Computed values

According to HSE06, a neutral Si vacancy (8-fold site) in Sr3Si5 (P31m) (48-atom cell) has a N(E) within ~0.4 eV of E_F of 0.239 states/eV per atom.
At the HSE06 level, scheelite-type SrCrO4 shows a heat of formation of -2.19 eV atom⁻¹. In the lab, SrCrO4 (monoclinic, P21/c) shows a formation enthalpy of -1435 kJ/mol.
At the r²SCAN level, the (100) surface of Mg2YIn3 (Cmmm) (9.0 Å film) shows a mean nearest-neighbour distance of 3.143 Å, a film thickness (nucleus to nucleus) of 7.144 Å and a shortest interatomic distance of 3.083 Å.
At the TM level, Mg3AuZn8 (R3m) (remark: doubtful: it includes the strain energy of another functional's geometry) shows a heat of formation of -0.13 eV atom⁻¹.
At the PBEsol level, magnesium at the cobalt position in inverse Heusler Fe2CoGe (1 in 8) shows an a-axis length of 5.665 Å, an average distance from the dopant site to its 8 nearest neighbors of 2.523 Å and a ΔV_atom/V_atom of 1.763 %.
At the r²SCAN level, a neutral Ba-on-Cu antisite in Ba2CuO2F2 (I4/mmm) (35-atom cell) shows a mean radial shift ⟨Δr⟩ of the defect's first neighbours (negative if inward) of 0.235 Å and a max. displacement of host atoms of 0.302 Å.
According to PBEsol, tetragonal SrRhPF (P4/nmm) has a N(E) within ~0.4 eV of E_F of 0.467 states/eV per atom.
At the HSE06 level, the (010) surface of Fe2Pt2Pd5 (C2/m) (3.8 Å film) (remark: doubtful: it includes the strain energy of another functional's geometry) shows a γ_surf of 1.68 J/m^2.